DFT results

one excess Rh atom in hydrogenated a-SiCN at 39 at.% H, charge +1, Fermi level at mid-gap, mean over cells' lowest sites | DD-PBE0 on r2SCAN geometries (remark: not checked against measurements; the glass is a bond-switching model; the glass settled further in some cells) | solution energy (atomic Rh reference) -2.74 eV
H<sub>12</sub>Si<sub>108</sub> model of a-Si:H with 10% H, one CH4 molecule, at one cell's lowest site, centred 2.09 Å from the nearest atom of the undisturbed glass, closest contact H to H 2.06 Å | r2SCAN on r2SCAN+rVV10 geometries (remark: not checked against measurements; a learned potential made the glass) | E(host + dissolved gas) − E(host) − E(free gas) 0.51 eV
TiAlN<sub>2</sub> in I4<sub>1</sub>/amd, nickel dopant on a nitrogen site, an ordered alloy | RPBE on r2SCAN geometries (remark: not checked against measurements) | defect formation energy of dissolved Ni, chemical potentials set by bulk Ni and N<sub>2</sub> 6.11 eV
interstitial Rb in OSG (SiCOH) (a quarter of bridging linkages CH<sub>2</sub>), charge +1, Fermi level at mid-gap, mean over cells' lowest sites | HSE06 on r2SCAN geometries (remark: not checked against measurements; the glass is a bond-switching model) | solution energy (atomic Rb reference) -2.37 eV
hydrogenated amorphous silicon carbonitride (SiCN:H) with 21% H (modelled as Si46N32C26H28), one NH3 molecule, at one cell's lowest site, centred 1.89 Å from the nearest atom of the undisturbed glass, closest contact H to H 1.30 Å | rev-vdW-DF2 on r2SCAN+rVV10 geometries (remark: not checked against measurements; the glass is a bond-switching model; bonds of the glass change; for the intact gas, which may also react with the glass) | E(host + dissolved gas) − E(host) − E(free gas) -0.44 eV
Mo in Im-3m, interstitial bromine atom, most stable site, Br taken from Br2 gas | PBEsol on rescaled r2SCAN geometries (remark: not checked against measurements; the small cell strains the interstitial, raising its energy) | solution energy without ZPE correction 8.04 eV | ZPE-corrected solution energy (ZPE from r2SCAN) 8.08 eV
Hf in P6<sub>3</sub>/mmc, interstitial oxygen atom, most stable site, O next to 6 Hf, O taken from O2 gas | r2SCAN+rVV10 on rescaled r2SCAN geometries (remark: the same calculation in r2SCAN missed its lab check on heats of solution) | solution energy without ZPE correction -6.15 eV | ZPE-corrected solution energy (ZPE from r2SCAN) -6.12 eV
Nb in Im-3m, substitutional titanium atom | r²SCAN (remark: not checked against measurements) | heat of solution of Ti from bulk titanium 0.09 eV
amorphous phase of SiO<sub>2</sub>, one N2 molecule, at one cell's lowest site, centred 3.22 Å from the nearest atom of the undisturbed glass, closest contact N to O 3.15 Å | r2SCAN on r2SCAN+rVV10 geometries (remark: not checked against measurements; a learned potential made the glass) | E(host + dissolved gas) − E(host) − E(free gas) -0.10 eV
amorphous phase of Si<sub>4</sub>O<sub>5</sub>N<sub>2</sub>, one Xe atom, at one cell's lowest site, centred 2.58 Å from the nearest atom of the undisturbed glass, closest contact Xe to O 2.91 Å | r2SCAN on r2SCAN+rVV10 geometries (remark: not checked against measurements; a learned potential made the glass) | E(host + dissolved gas) − E(host) − E(free gas) 1.02 eV
Nb<sub>2</sub>N in P-31m, silicon dopant on a nitrogen site, the lowest of the inequivalent sites, rich limits set by the pure elements or spontaneous vacancies, ignoring other compounds | RPBE on r2SCAN geometries (remark: not checked against measurements) | heat of solution of bulk silicon at the Nb-rich limit 1.49 eV | heat of solution of bulk silicon at the N-rich limit 3.93 eV
ZrN in Fm-3m, Ti on Zr's site | RPBE on r2SCAN geometries (remark: not checked against measurements) | heat of solution of titanium (references: bulk Ti and bulk Zr) 0.41 eV
Ta<sub>4</sub>N<sub>5</sub> in I4/m, interstitial cobalt atom | RPBE on r2SCAN geometries (remark: not checked against measurements) | heat of solution of Co from bulk cobalt 2.33 eV
Ni<sub>2</sub>Al<sub>3</sub> in P-3m1, oxygen trapped by the aluminum vacancy, the lowest of the inequivalent Al sites, O next to 3 Al, one Ni atom moved from its own site to a site of Al, including the vacancy's formation, O taken from O2 gas, removed Al referred to the pure element | r2SCAN+rVV10 on rescaled r2SCAN geometries (remark: not checked against measurements) | solution energy without ZPE correction -0.19 eV | ZPE-corrected solution energy (ZPE from r2SCAN) -0.16 eV
amorphous Pd<sub>80</sub>Si<sub>20</sub> with one added W atom, relaxed from the largest voids, mean over sites | RPBE on r2SCAN geometries (remark: not checked against measurements; a learned potential made the glass) | formation energy with μ_W = E(bulk W) 1.40 eV | E<sub>sol</sub> at the TS of the minimum-barrier hop (vs. bulk W) 2.35 eV
W<sub>2</sub>C in P-31m, aluminum dopant on a tungsten site | RPBE on r2SCAN geometries (remark: not checked against measurements) | heat of solution of aluminum (references: bulk Al and bulk W) 0.21 eV